β-Si₃N₄ (0001) surface without adsorbates, N atom (bonded to 2 C and Si, and to Si of the surface; one of 2 alike) of intact adsorbed SiH(NMe2)3, adsorption density 0.67 nm⁻² | PBEsol ΔSCF on r2SCAN+rVV10 geometries (remark: its lab check passed, but had no case like this; the surface is metastable, as it has a lower form; at best metastable, as a reacted form is lower) | core-level N 1s binding energy (from the vacuum level of the adsorbate-free surface, calibrated to one measured line): 405.92 eV | core-level N 1s binding-energy shift (relative to the substrate's own line): 3.10 eV